Computed values

La2OSe2 (Cmc21) by PBEsol → Debye characteristic temperature from elastic data 243.9 K
ZrIr5 (P2/m) by PBEsol → Debye characteristic temperature from elastic data 410.6 K
Al2MoW4 (R-3m) by EAM (force field) → Debye characteristic temperature from elastic data 341.4 K
Ca3FeO4 (Pm-3m) by PET-OMat-S (machine-learned potential) → Debye characteristic temperature from elastic data 575.1 K
RuWNiCuAl4 (Fmm2) by PET-OMat-S (machine-learned potential) → Debye characteristic temperature from elastic data 422.6 K
GaAl2B2N5 (Imm2) by MACE-MPA-0 (machine-learned potential) → Debye characteristic temperature from elastic data 900.2 K
Y2ZnGe (C2/m) by r²SCAN → Debye characteristic temperature from elastic data 288.1 K
ordered Cd0.2Zn0.8S0.4Te0.6 (R3m) by PBEsol → Debye characteristic temperature from elastic data 237.0 K
Sc6SbSe5 (C2/m) by PBEsol → Debye characteristic temperature from elastic data 349.3 K
Mg5HfAu6 (C2/m) by PBEsol → Debye characteristic temperature from elastic data 227.1 K
Sr2CaLaTe4 (P2/m) by r²SCAN → Debye characteristic temperature from elastic data 221.7 K
Ta5Ni (Cmmm) by PET-OMat-S (machine-learned potential) → Debye characteristic temperature from elastic data 227.8 K
Ru2Ni3Al3Si2 (Amm2) by MACE-MPA-0 (machine-learned potential) → Debye characteristic temperature from elastic data 498.6 K
Ta2Ir2AlSb (I-42d) by PBEsol → Debye characteristic temperature from elastic data 314.7 K
Rb2Co2NiS4 (Fmmm) by PBEsol → Debye characteristic temperature from elastic data 190.5 K
ordered In0.2Ga0.8P0.8As0.2 (Cm) by PET-MAD-S 1.6 (machine-learned potential) → Debye characteristic temperature from elastic data 368.6 K